Formula	Symmetry	Case	Theory	Calculated band gap [eV]
ordered Ga0.25Sc0.25In0.5N	Cm	(100) biaxial strain, ε = -2%	DFT (PBEsol)	1.21
TiRh5	Cmmm	+2% uniaxial strain along [001], other dimensions held	HISS	0.00